Simulation summary

formula; symmetry; system; method; remark; result
single gold adatom on the hydrogen-terminated (111) surface of silicon (one hydrogen atom per top-layer atom); -; -; HSE06+D3(BJ)//r²SCAN+rVV10; "the same calculation in r2SCAN+rVV10 missed its lab check on metal adatoms; it has partly or wholly broken a bond of the surface"; energy of adsorption from the free atom (negative for stable adsorption) -1.284 eV
loss of Br⁻ from CoClBr on gas-phase electron attachment to leave neutral CoCl; -; -; r²SCAN-D4//ωB97X-D3(BJ); not checked against measurements; thermodynamic threshold (T = 0 K) 0.47 eV
oxygen vacancy near the a-HfO₂/a-In₃GaZn₂O₈ interface; -; site in the amorphous In₃GaZn₂O₈ film, 2.9 Å off interface 1, bonds to 2 gallium and 2 indium; TASK; "one site in one model; a metastable level in HSE06; the glass itself may hold the carrier; a charge may be bound only by the small cell; the same calculation in HSE06 missed its lab check"; thermodynamic transition level ε(+1/0) relative to the valence band maximum of amorphous In₃GaZn₂O₈ 1.59 eV
beta-trisilicon tetranitride; -; Pt at the Si position; r2SCAN meta-GGA; -; "minimum Pt–N interatomic distance in charge state -4 2.04 Å; displacement of Pt from the lattice site in charge state -4 0.81 Å"
reaction Ru(tmm)(CO)3(g) + SiCl4(g) → Ru(s) + SiCl2(g) + 2 C2H2(g) + 3 CO(g) + 2 HCl(g); -; tmm: trimethylenemethane; RPBE//rev-vdW-DF2; this method missed its lab check, putting depositions too far uphill; "E_elec(products) − E_elec(reactants) 9.09 eV; Gibbs reaction energy at 200 °C, all gases at 1 bar each 4.06 eV; Gibbs reaction energy at 300 °C, all gases at 1 bar each 3.14 eV; Gibbs reaction energy at 400 °C, all gases at 1 bar each 2.21 eV"
Hf adatom defect in free-standing monolayer WSe₂ (2H phase); -; -; dielectric-dependent range-separated hybrid r²SCAN; "the same atoms are lower as another defect; such values missed their lab check"; "(+/0) defect level above the top of the valence band 1.56 eV; (+/0) defect level below the bottom of the conduction band 1.01 eV; ε(+1/0) vs. vacuum -4.20 eV; (0/-) defect level above the top of the valence band 2.43 eV; (0/-) defect level below the bottom of the conduction band 0.15 eV; ε(0/-1) vs. vacuum -3.34 eV"
Sn at the Σ5 (001) twist GB in bcc Mo; -; replacing the most tightly squeezed molybdenum atom, one solute atom for every 0.99 nm²; r2SCAN meta-GGA; this method missed its lab check; solute segregation energy, referenced to a substitutional site in bulk Mo (negative values favour segregation) -0.22 eV
In-Ga-Zn oxide (amorphous, 2:2:1 metal atomic ratio); -; O atom (bonded to 2 Ga and 1 Zn at 1.87 to 2.10 Å), no defects, quench #2; r2SCAN meta-GGA; "such values missed their lab check; a learned potential made the glass"; "electric quadrupole coupling constant C_Q of the O-17 nucleus 5.01 MHz; EFG asymmetry parameter η 0.23"
the reaction CH3C(CH3)C(CH3)CH3* → CH3C(CH2)C(CH3)CH3* + H* on Ru/Si-terminated CsCl-type RuSi(110); -; -; rev-vdW-DF2; not checked against measurements; ΔE_rxn (species adsorbed separately) 0.17 eV
Cl on O's site in amorphous InGaZnO4 of low density (5.24 g/cm³); -; charge +1, as a chloride ion, with Cl bonded to Zn at 2.36 Å, In at 2.56 Å, Zn at 2.68 Å; r2SCAN meta-GGA; a learned potential made the glass; "highest harmonic wavenumber of the defect with the host atoms frozen 252 cm^-1; q_Bader of that Cl -0.66 e"
gaseous Al(CH3CH)(C2H5)2; -; -; ωB97M-V//ωB97X-D3(BJ); -; spin multiplicity M of the ground electronic state 2
Si substituting for Ti at the coincidence interface of C54 TiSi2(001) with bcc Ta(110); -; substituting on the most compressed Ti site, one antisite atom per 1.18 nm², matched at 6:15 surface cells, rotated by 10.7°, Ta strained by 1.6% and 0.2%, with a the shortest axis and c the longest; r2SCAN meta-GGA; "not checked against measurements; an idealized interface, with no sites tried inside the Ta"; solute binding energy relative to a substitutional site in bulk TiSi₂, negative if bound -1.45 eV
O at an interstitial site in amorphous In-Zn oxide (In:Zn = 1:5 at. ratio); -; at a site where it rests at charge 0 as a peroxide ion, with O bonded to In at 2.16 Å, In at 2.21 Å, and O bonded to Zn at 1.97 Å, Zn at 2.00 Å; HISS; "a learned potential made the glass; not checked against measurements, and a related check on crystals missed; a single hole may be bound too weakly; one site in one model; a lower form of another sort isn't counted"; correlation energy U including structural relaxation -0.62 eV
Si–F bond rupture in liquid water by H2O attack on SiH₂(SiH₃)–F (a model cluster for halogen-etched Si); -; microsolvated by 3 additional waters, in pure water, associative channel; DLPNO-CCSD(T)/CBS//B3LYP-D4 plus ωB97M-V/SMD solvation; "this method missed its lab check; in ωB97M-V/SMD it lies below a neighboring minimum, so is no barrier from that side"; "ΔG(separated reactants → TS2) at 25 °C with 2 H transfers in TS2 81.0 kJ mol⁻¹; Gibbs free energy of the third transition state (Si–F cleavage with 2 H transfers) relative to the separated reactants at 25 °C 83.5 kJ mol⁻¹"
clean Pt(111) surface; -; "reaction RuCp2 → C10H9Ru* + H* (by C-H scission; RuCp2 = bis(cyclopentadienyl)ruthenium), 10 Pa gas pressure, 1.07 nm² cell"; transition-state theory on optB88-vdW//r²SCAN+rVV10; "r2SCAN+rVV10 missed its lab check on sticking probabilities; a higher saddle may lie on the way; crowded by its periodic images; its electronic state is in doubt; the adsorbed molecule has a nearly broken bond; with estimated vibrations"; "kB T² d ln k/dT for the reaction from the adsorbed state at 250 °C 0.97 eV; log10 of the forward rate constant from the adsorbed state (s⁻¹) at 250 °C 4.3"
α-calcium difluoride; -; complex of O at the F position and O at the F position, charge 0, atom: O with 1 O at 1.54 Å and 4 Ca at 2.26 to 2.66 Å, part of the defect; PBEsol ΔSCF on r²SCAN geometries; such values missed their lab check; O 1s core-level binding energy shift relative to substitutional O on the F site in charge state -1 3.82 eV
(La, Ta)-codoped t-ZrO₂ (P42/nmc) with dopants on 6.25% and 6.25% of cation sites, respectively; -; epitaxially strained to the (001) plane of the polar phase at -2% biaxial strain, in its own lowest-energy orientation, single Zr₂₈La₂Ta₂O₆₄ SQS; r²SCAN+rVV10; -; "crystallographic density 6.452 g/cm³; effective polar vibrational mode frequency 213 cm^-1"
cubic RhAl (rhodium aluminide); Pm3̄m, #221; random distribution of Cl on the Rh sublattice, Rh-site fraction 12%, overall site fraction 6.1/100, no phonons, direction-averaged; r²SCAN + Kubo-Greenwood on PBEsol geometries; "not checked against measurements; many defects may have changed form on relaxing"; "residual electrical resistivity 187 uOhm cm; residual electrical resistivity normalized by defect concentration 30 μΩ cm per % of sites"
H-terminated Si(110) except at the reaction site; -; reaction SiHCl3(g) → SiHCl2* + Cl* (dissociative adsorption) at two bonded surface atoms (bare Ge and bare Ge), slab model with a 1.25 nm² lateral cell; rev-vdW-DF2//r²SCAN+rVV10; r2SCAN+rVV10 missed its lab check on barriers; "forward reaction barrier from the adsorbed state 0.47 eV; saddle-point energy relative to the separated reactants 0.12 eV; Ea,rev 1.50 eV; overall energy barrier (largest rise from any state to a later one) 0.47 eV"
α-Al2O3; R-3c; Cu on Al's site, in its lowest form at each charge; DD-r²SCAN; "the supercell may bias an open shell's anisotropy; not checked against measurements"; "dE_f/dε_∥ ((001) biaxial strain, tension positive, charge state -1, EF = E_VBM) -234 meV/%; strain sensitivity of the defect formation energy under [100] uniaxial tensile stress, signed minimum over orientations (q = -1, Fermi level at VBM) -104 meV/%; maximum strain derivative of the defect formation energy over orientations, uniaxial tension along [100], charge state -1, Fermi level at the VBM -61 meV/%"
gas-phase addition of CH₄ to OsO₄ to form OsO₂(CH₃O)(OH); -; -; ωB97M-V//ωB97X-D3(BJ); not checked against measurements; singlet TS enthalpy relative to isolated reactants (T = 298 K) 178.5 kJ mol⁻¹
gas-phase oxygen transfer MoCp2 + N2O → MoOCp2 + N2; -; -; transition-state theory with Eckart tunneling on ωB97M-V//ωB97X-D3(BJ); "this method missed its lab check on rates; spin-contaminated; needs a change of spin, so may be far slower; overstated, as the saddle lies below the reactants"; "log10 of the singlet-channel high-pressure limiting rate coefficient in cm³ molecule⁻¹ s⁻¹ at 100 °C -10.5; log10 of the singlet-channel high-pressure limiting rate coefficient in cm³ molecule⁻¹ s⁻¹ at 200 °C -11.3; log10 of the singlet-channel high-pressure limiting rate coefficient in cm³ molecule⁻¹ s⁻¹ at 300 °C -11.8; log10 of the singlet-channel high-pressure limiting rate coefficient in cm³ molecule⁻¹ s⁻¹ at 400 °C -12.1"
OH-terminated amorphous HfO₂ (6.7 OH nm⁻²); -; "tetrakis(ethylmethylamido)hafnium adsorbed on a full inhibitor layer of butylphosphonic acid (bound by BuPO3H2 + OH* → PC4H10O3* + H2O; 3.3 per nm²), less one molecule per cell,, 1.19 nm² of surface per supercell"; transition-state theory on HSE06-D3(BJ)//r²SCAN+rVV10; "not checked against measurements; one patch of a glass that a learned potential made; with estimated vibrations"; "molecular desorption activation energy from the local Arrhenius slope at 250 °C 1.42 eV; log10 of the molecular desorption rate constant in s⁻¹ at 150 °C 3.5; log10 of the molecular desorption rate constant in s⁻¹ at 250 °C 6.8; log10 of the molecular desorption rate constant in s⁻¹ at 350 °C 9.0"
gas-phase reaction Te(OiPr)2 + H2O → Te(OH)(OiPr) + iPrOH; -; -; transition-state theory on r²SCAN-D4//PBE0-D3(BJ); "not checked against measurements; the barrier from the reactants' complex may be much higher"; "log10 of the effective first-order rate constant in s⁻¹ for 100 Pa of coreactant at 200 °C -3.1; log10 of the effective first-order rate constant in s⁻¹ for 100 Pa of coreactant at 300 °C -2.2; log10 of the effective first-order rate constant in s⁻¹ for 100 Pa of coreactant at 400 °C -1.5"
La-doped wurtzite Al₀.₇₅Sc₀.₂₅N with La on 8.33% of cation sites; -; film orientation (0001), +3% biaxial strain, Al₃₂Sc₁₂La₄N₄₈ simulation cell, one quasi-random structure; DFT (PBEsol); not checked against measurements; "lattice parameter a 3.396 Å; lattice parameter c 4.886 Å"
In-Ga-Zn oxide (amorphous, 5:1:3 metal atomic ratio); -; "O atom (bonded to 1 In and 2 Ga; 3.49 Å from the defect) at an O vacancy holding two H (charge +2; as one H on metal and a hydroxyl; the missing O was bonded to 3 In and 1 Ga; nearest metals Ga at 1.8 Å, In at 2.3 Å, In at 2.3 Å, In at 2.3 Å and In at 3.5 Å)"; r2SCAN meta-GGA; "such values missed their lab check; a learned potential made the glass"; "electric quadrupole coupling constant C_Q of the O-17 nucleus -4.80 MHz; EFG asymmetry parameter η 0.84"
the gas-phase dissociation OPh → Ph + O; -; parent molecule: phenoxyl radical; CCSD(T)//ωB97X-D3(BJ); not checked against measurements; 0 K bond dissociation energy 5.34 eV
gaseous AlH2(NCO); -; name: dihydrido(isocyanato)aluminium; CCSD(T)//ωB97X-D3(BJ); not checked against measurements; "vertical IP 10.92 eV; adiabatic ionization potential 10.64 eV; EA_vert 0.22 eV; adiabatic EA 0.73 eV; anion vertical electron detachment energy (VEDE) 1.58 eV"
product complex of the gas-phase abstraction Ru(dmpd)2 + OH → Ru(CH3C(CH2)CHC(CH2)CH2)(dmpd) + H2O; -; "doublet; dmpd: 2,4-dimethylpentadienyl"; PW6B95-D3(BJ)//ωB97X-D3(BJ); not checked against measurements; ΔH(298 K) relative to separated reactants -117.3 kJ mol⁻¹
H-terminated 4H-SiC(0001̄); -; reaction SiH2(g) + H* → SiH3* (insertion in a surface bond) at a surface C atom, slab model with a 0.98 nm² lateral cell; RPBE//r²SCAN+rVV10; "not checked against measurements; a structure isn't fully relaxed"; saddle-point energy relative to the separated reactants 0.58 eV
Al substituting for Ru at the coincidence interface of RuAl(110) with Ta-terminated WC-type TaN(0001); -; 6:10 surface-cell coincidence at 24.7° rotation, TaN strained by 1.6% and -0.5%, one antisite atom per 1.51 nm²; DFT (PBEsol); "the same calculation in r2SCAN missed its lab check; an idealized interface, with no sites tried inside the TaN; the conductor would break within itself first"; work-of-separation change per antisite atom, Rice–Wang, RuAl fracture surface (embrittling if negative) -1.30 eV
amorphous indium-zinc oxide (1:2 In:Zn); -; "O atom (bonded to 2 In and 2 Zn; to 2 In and 1 Zn without the defect; 3.69 Å from the defect) at an O vacancy (charge 0; the missing O was bonded to 4 In; nearest metals In at 1.7 Å, In at 1.8 Å, In at 2.5 Å, Zn at 2.9 Å and In at 2.9 Å)"; r2SCAN meta-GGA; "such values missed their lab check; a learned potential made the glass; includes a lasting rearrangement of the glass"; "electric quadrupole coupling constant C_Q of the O-17 nucleus 4.25 MHz; EFG asymmetry parameter η 0.57"